DFT results

Formula	Space group	Case	Theory	Remark	Result
an isolated pair of neutral Ar and Ge atoms	-	lowest electronic state found, classical scattering by the repulsive part of the potential, by centre-of-mass energy	scalar-relativistic MP2	not checked against measurements	MTCS at 100 eV 3.74 Å²; MTCS at 300 eV 2.12 Å²; MTCS at 1000 eV 1.06 Å²
a-InGaZnO$_{4}$ at a low density of 4.75 g/cm³	-	O atom (neighbours Ga at 1.83 Å (which has 3 O), In at 2.06 Å (6 O), In at 2.13 Å (5 O); 2.73 Å from the defect) at an O vacancy holding two H (charge 0; as two H on metals; the missing O was bonded to 1 In, 1 Ga and 1 Zn; nearest metals Ga at 2.0 Å, Zn at 2.2 Å, In at 2.2 Å, Ga at 3.0 Å and Zn at 3.7 Å)	HSE06 ΔSCF on r²SCAN geometries	not checked against measurements; a learned potential made the glass	O 1s core-level binding energy shift relative to the O average in the defect-free film -0.39 eV
β-Si3N4	P63/m	interstitial Mn	r²SCAN with HSE06 band edges	a lower state may be missing; a charge may not be stable; the carriers may be the host's own	lowest value of q among the stable charge states -4 e
bare tungsten(110)	-	reaction [CH2O]* + Hf(NMe2)4 → NMe2* + [CH2O]Hf(NMe2)3* (Hf(NMe2)4 = tetrakis(dimethylamido)hafnium) at a full inhibitor layer of trimethoxy(propyl)silane (bound by Si(nPr)(OMe)3 → SiC5H13O2* + CH2O* + ½ H2; 2.0 per nm²), 1.48 nm² cell	optB88-vdW//r²SCAN+rVV10	not checked against measurements; an unconfirmed saddle	energy of the transition state with respect to the separated reactants 1.16 eV; activation energy from the adsorbed state 2.26 eV
Cl-passivated Si(100)-2×1 surface (one Cl per dimer atom) relative to amorphous HfO$_{2}$ with 6.7 OH groups per nm²	-	initial uptake of MoO2Cl2 after the inhibitor (dimethylamino)trimethylsilane (100 Pa; a layer with a one-molecule gap in each cell wherever it stays), precursor at 10 Pa	transition-state theory on HSE06-D3(BJ)//r²SCAN+rVV10 (no better than guessing on published processes)	r2SCAN+rVV10 missed its lab check on sticking probabilities; first steps on ideal surfaces, not a film's selectivity; one patch of a glass that a learned potential made; the limits are for a further step that takes 1 s or no time; this approach missed its lab check on selectivity	log10 relative uptake rate (Cl-terminated Si vs. HfO$_{2}$, 250 °C, lower limit) -13.7; log10 uptake rate ratio (Cl-terminated Si/HfO$_{2}$, 250 °C, upper bound) -7.4
F + Bi system (two neutral atoms in free space)	-	lowest electronic state found, the interaction energy over the bare nuclei's repulsion	scalar-relativistic r²SCAN	not checked against measurements; lacks spin-orbit coupling, which matters here	screening function χ at an internuclear separation of 1.5 Å 0.000469; screening function χ at an internuclear separation of 1.6 Å -1.66e-05; screening function χ at an internuclear separation of 1.8 Å -0.000548
reaction Rh(cyclo[CCH2CH2CHCHCH2CH2CH])(Cp)* → Rh(Cp)* + cyclo[CCH2CH2CHCHCH2CH2CH]* on Rh(211)	-	-	harmonic transition-state theory on rev-vdW-DF2	this method missed its lab check on barriers; the barrier may be far too high, as the path may not begin at the reactant's lowest pose; only an estimate, as no saddle converged	log10(k$_{1}$/s⁻¹), forward step, T = 200 °C -0.6; log10(k$_{1}$/s⁻¹), forward step, T = 300 °C 1.7; log10(k$_{1}$/s⁻¹), forward step, T = 400 °C 3.3; log10 k$_{b}$ (s⁻¹ per site, unit coverages) at 300 °C -0.3
zinc blende BN	-	point defect P$_{B}$, charge +1, 1 unpaired electron, no free-carrier scattering, 1e20 defects/cm³, 300 K, relaxation-time approximation	PBEsol (partly with r²SCAN force constants) + T-matrix and Boltzmann transport	the same calculation in r2SCAN missed its lab check on dopants that give free carriers; the defect's scattering is probably a little low; leaves out scattering by the defect's spin or reorientation	vibrational frequency below which modes carry 50% of the phonon heat flux 7.0 THz; phonon mean free path at 50% cumulative thermal conductivity 440 nm